Calculated properties

Q: What does PET-OMat-S+D3(BJ) (machine-learned potential) give for RbMgSb (space group No. 129) (remark: without LO-TO splitting)?
A: The highest zone-center phonon frequency is 261 cm-1.

Task: estimate the vdW-DF-cx result for NbCuNi₆ (space group No. 65).
Answer: volume 11.4 Å³/atom

Task: estimate the r2SCAN result for HfRu₂Sn (space group No. 225) (same cell size and shape as TiRu₂Sn).
Answer: density of states within about 0.2 eV of the Fermi level 0.082 states/eV per atom

Task: estimate the LDA result for ordered SnS₀.₂₅Se₀.₅Te₀.₂₅ (space group No. 65).
Answer: calculated band gap 0.00 eV

Task: estimate the RPA@r2SCAN result for Sc₃GaO (space group No. 221).
Answer: formation energy -1.56 eV/atom

Q: What does BLYP give for RhNiCu₂ (space group No. 25)?
A: The volume is 13.0 Å³/atom.

Task: estimate the mBJ result for KCaSb (space group No. 129) (remark: doubtful).
Answer: hole mass (harmonic mean over directions) 3.210 m_e

Task: estimate the HSE06 result for Hf₂Mo (space group No. 63).
Answer: volume 20.0 Å³/atom

Task: estimate the revTPSS result for ordered Ti₀.₅Zr₀.₅Zn (space group No. 225).
Answer: density of states within about 0.2 eV of the Fermi level 0.323 states/eV per atom

Task: estimate the r2SCAN result for ordered AuIn₀.₅Al₀.₅SSe (space group No. 5) ((010)-plane biaxial strain: -1%) (remark: doubtful: two programs disagree under PBEsol).
Answer: lattice constant b 11.87 Å, lattice constant c 5.629 Å, shortest distance from Au to its first shell of neighbours 2.308 Å and longest distance from Au to its first shell of neighbours 2.424 Å

Q: What does OFR2 give for CdIr₂Sn₂ (space group No. 164) ((0001)-plane biaxial strain: +2%)?
A: The volume is 19.6 Å³/atom.

Task: estimate the PBEsol result for ordered In₀.₅Ga₀.₅AlO₃ (space group No. 148) (+1% [0001] uniaxial strain).
Answer: volume 10.7 Å³/atom

Task: estimate the PET-OMat-S (machine-learned potential) result for ordered SrNiRuSi₁.₅Ge₀.₅ (space group No. 5).
Answer: shear modulus (Hill average) 56.61 GPa, Young's modulus (Hill average) 136.6 GPa, highest zone-centre vibration of the computed cell 403.6 cm⁻¹, energy of mixing from SrNiRuGe2 and SrNiRuSi2 in the I-4m2 structure -0.040 meV/atom, Poisson's ratio (Hill average) 0.207 and longitudinal speed of sound in a polycrystal 5.030 km/s

Task: estimate the r2SCAN result for SrO₂ (space group No. 15) ((001)-plane biaxial strain: -1.5%).
Answer: energy relative to the unstrained cell 3.290 meV/atom and mean in-plane stress, positive in tension -2.139 GPa

Q: What does PBEsol give for Ta₃NbAu (space group No. 8)?
A: The volume is 17.5 Å³/atom.

Task: estimate the PBEsol result for HfIrCu (space group Cmcm) (remark: without LO-TO splitting).
Answer: highest zone-center phonon frequency 241 cm-1